Within DFT (PBE), HfSiC₂ (space group R3m, No. 160) is found to have an atomic volume of 13.3 Å³/atom.
A sheet of ordered In₀.₅Ga₀.₅Se (space group P3m1, No. 156) (thickness of 2 layers) was studied in r2SCAN+D3(BJ), where its cleavage energy equals 0.26 J/m2.
As substituting for O in Si2N2O (space group Cmc21) (1 in 6) was studied in DFT (PBE), where its ΔE_sub equals 6.74 eV.
A neutral Na vacancy in Na3AgIn2 (space group Fd-3m) (24-atom cell, from the pure elements) was studied in r2SCAN meta-GGA, where its E_form equals 0.66 eV.